## SiCH3* → CH3* + Si* on Ru(0001)
harmonic transition-state theory on rev-vdW-DF2 results
remark: this method missed its lab check on barriers
log10 of the forward rate constant in s⁻¹ (200 °C): 1.0
log10 of the forward rate constant in s⁻¹ (300 °C): 2.9
log10 of the forward rate constant in s⁻¹ (400 °C): 4.3
log10 of the backward rate constant in s⁻¹ (300 °C, per site at unit coverages): 5.9